Formula, Functional, Remark, Result
tetragonal MoSi2(110)/cubic ZnSe(110) interface, r2SCAN+rVV10, this method failed a lab check: work of separation, interface separation energy 0.98 J/m²
Ag0.5Na0.5SbO3/SrTiO3 on SrTiO3(001), a dielectric-dependent hybrid + spin-orbit coupling, -, valence band offset of the first layer with respect to the second layer 0.183 eV; computed band gap Eg of the first layer 1.577 eV; computed band gap Eg of the second layer 3.447 eV